First-principles data

crystal, space group, method, volume [Å³/atom]
ordered Ba0.25Sr0.25Ca0.5NbO3, I4mm, DFT (PBE), 13.5